{"compound": "gaseous WOCl4(NCMe)⁺", "system": "doublet, cation of: (acetonitrile)tetrachlorooxotungsten", "method": "ωB97X-D3(BJ)", "smallest ∠(Cl–W–N) [degrees]": 80, "max. bond angle Cl-W-N [degrees]": 83, "smallest ∠(Cl–W–O) [degrees]": 96, "max. bond angle Cl-W-O [degrees]": 100, "θ(N–W–O) [degrees]": 176}